Tl2CeI6 (space group R-3) by r²SCAN+rVV10 => B/G ratio 3.04, longitudinal speed of sound 1.79 km/s, vt 0.85 km/s, average sound velocity 0.96 km/s, TD 82 K, minimum lattice contribution to the thermal conductivity 0.16 W/m·K
PaO2I (space group Cmcm) by r²SCAN+rVV10 => B/G ratio 1.68, longitudinal speed of sound 3.62 km/s, vt 2.09 km/s, average sound velocity 2.32 km/s, TD 240 K, minimum lattice contribution to the thermal conductivity 0.53 W/m·K
SrLaAuTe2Se (space group Cmcm) by r²SCAN+rVV10 => B/G ratio 1.97, longitudinal speed of sound 3.34 km/s, vt 1.84 km/s, average sound velocity 2.05 km/s, TD 196 K, minimum lattice contribution to the thermal conductivity 0.40 W/m·K
V3MnRu4 (space group Pmmm) by r2SCAN meta-GGA (remark: metallic, and in good metals electrons carry most of the heat) => B/G ratio 2.37, longitudinal speed of sound 6.39 km/s, vt 3.32 km/s, average sound velocity 3.72 km/s, TD 465 K, minimum lattice contribution to the thermal conductivity 1.3 W/m·K